With WC, we obtain for a nanosheet of V2Te2P a work function of 4.60 eV.
Calculations on a nanosheet of VSnS4 with PBEsol yield a work function of 5.92 eV.
With PW91+SOC, we obtain for a nanosheet of MoReS4 a work function of 4.59 eV.
With LDA, we obtain for a nanosheet of Hf4MoSe10 a work function of 5.61 eV.
With PBE, we obtain for a sheet of HfZrSe2Te2 (+2% uniaxial strain along a shortest lattice vector, other dimensions held) a work function of 5.00 eV.
With HSE06, we obtain for a nanosheet of WZrS3Se (on the lattice of WMoS3Se) (remark: doubtful) a work function of 5.84 eV.
Calculations on a sheet of NbWS4 (on the lattice of NbWSe4) with PBE+SOC yield a work function of 5.99 eV.
Calculations on a nanosheet of TiMo2Se6 with r²SCAN yield a work function of 5.33 eV.
With WC, we obtain for a nanosheet of vanadium(IV) telluride (VTe2) a work function of 4.63 eV.
Calculations on a sheet of Ga2Se2Te with r²SCAN (remark: doubtful) yield a work function of 5.19 eV.
Calculations on a sheet of WTiSe3Te with PBE (remark: doubtful) yield a work function of 5.45 eV.
With RPBE, we obtain for a nanosheet of TaMoSe4 a work function of 5.41 eV.
Calculations on a nanosheet of TaSnSe4 (+4.8% biaxial strain in its plane) with revPBE yield a work function of 5.15 eV.
With HSE06, we obtain for a nanosheet of iron dibromide (FeBr2) (+2% biaxial strain in its plane) (remark: doubtful: this k-mesh is coarse for a metal) a work function of 5.38 eV.
With PBE, we obtain for a nanosheet of CrNbTe4 (+1% biaxial strain in its plane) a work function of 4.71 eV.
With PBEsol, we obtain for a sheet of VS2 (+3% uniaxial strain in its plane, at right angles to a shortest lattice vector) a work function of 5.50 eV.
Calculations on a nanosheet of HfVSe4 (on the lattice of HfVS4) with PBEsol yield a work function of 5.14 eV.
With r²SCAN, we obtain for a sheet of InSbSe3 a work function of 5.53 eV.
Calculations on a nanosheet of CuSnO2 (+0.75% biaxial strain in its plane) with LDA (remark: doubtful) yield a work function of 5.38 eV.
With RPBE+SOC, we obtain for a sheet of SnTiSe4 (on the lattice of SnGeSe4) a work function of 5.56 eV.
Calculations on a nanosheet of CoMoS2Se2 (+3% uniaxial strain in its plane, at right angles to a shortest lattice vector) with PBE yield a work function of 4.94 eV.
With revPBE, we obtain for a nanosheet of Ti3Se5S a work function of 5.30 eV.
With LDA, we obtain for a sheet of NbZrS2Te2 (+1.2% biaxial strain in its plane) a work function of 5.02 eV.
Calculations on a nanosheet of elemental silicon (Si) with HSE06 (remark: doubtful) yield a work function of 4.65 eV.